Simulation summary

| Formula | Space group | Case | Method | Remark | Result | measured |
|---|---|---|---|---|---|---|
| ordered AlSb₀.₂₅As₀.₇₅ | P4̄3m | - | PBE+D3(BJ) | - | mean electron mass 0.13 electron masses | - |
| AgLiCl2 | R-3m | +1% uniaxial strain along [0001] | PBEsol | - | calculated smallest direct gap 2.863 eV | - |
| hexagonal tungstia | P6/mmm | +3% uniaxial strain along [1-100] | HSE06@PBE | - | calculated smallest direct gap 2.770 eV | unstrained WO3 (P21/c): smallest direct gap 3.5 eV (direct optical gap, photoelectrochemical) |
| Sn₃KP₃ | Pnma | -2.4% uniaxial strain along [010] | PBE | - | longest distance from K to its first shell of neighbours 3.446 Å; mean transverse strain 1.002 % | - |
| SbGaN₂ | P4̄m2 | - | SevenNet-l3i5 (machine-learned potential) | - | volume 14.7 Å³ per atom | - |
| Zn₂Cd₃MgO₆ | P3m1 | P3m1 order with 0% unlike pairs | MACE-MPA-0 (machine-learned potential) | - | energy relative to the P3m1 order with 25% unlike pairs -1.210 meV/atom | - |
| CaF2-type chromium(IV) oxide | - | - | HSEsol | - | largest spin moment on one atom 2.329 μB | - |
| Cu₂NiCo₂ | R3m | -1.5% biaxial strain in the (0001) plane | PBEsol | - | net moment 0.71 μB per atom | - |
| Al₂GaInO₆ | R3 | -0.8% biaxial strain in the (0001) plane | PBE | - | strain normal to the (0001) plane 0.536 % | - |
| InCaRbP₂ | P4̄m2 | -1.2% biaxial strain in the (001) plane | MACE-MPA-0 (machine-learned potential) | - | energy relative to the unstrained cell 1.409 meV/atom; mean in-plane stress, positive in tension -0.574 GPa | - |
| WTa₃C₄ | C2/c | - | RPBE | - | density of states within about 0.4 eV of the Fermi level 0.317 states/eV per atom | - |
| PdFeAs | P6̄2m | - | PBE | not the ground state | density 8.934 g/cm³; mean distance to the nearest neighbour 2.529 Å; lattice constant a 7.260 Å; lattice constant c 2.897 Å; mean distance from the Fe site to its 13 nearest neighbours 2.798 Å | - |
| rock-salt SnSb | Fm-3m | - | r2SCAN | - | lattice constant a 6.141 Å; density 6.897 g/cm³; mean distance to the nearest neighbour 3.070 Å; shortest distance from Sb to its first shell of neighbours 3.070 Å; longest distance from Sb to its first shell of neighbours 3.070 Å | a = 6.13 Å (NaCl type), density 6.94 g/cm³ (B1) |
| In5Ga3O12 | P1 | +2% biaxial strain in the (001) plane | PBE | - | lattice constant a 5.480 Å; lattice constant b 5.596 Å; lattice constant c 7.702 Å; density 6.858 g/cm³; mean distance to the nearest neighbour 2.054 Å; shortest distance from In to its first shell of neighbours 2.149 Å | - |
| face-centered cubic elemental ruthenium | - | - | PBEsol | - | bulk modulus 345 GPa | Ru (P63/mmc): bulk modulus 320.8 GPa (300 K) |
| ordered Hg₀.₅Cd₀.₅Cl₂ | - | 2D slab | r2SCAN | - | electron affinity 4.59 eV | - |